SiSn(001) surface in P4322, slab thickness 4.5 Å, H-passivated / HSE06 / slab thickness between the outermost non-H nuclei 3.062 angstrom / minimum interatomic distance excluding H atoms 2.333 angstrom
SiGe(010) surface in Pnnm, slab thickness 11.8 Å, H-passivated / HSE06 / slab thickness between the outermost non-H nuclei 9.773 angstrom / minimum interatomic distance excluding H atoms 2.341 angstrom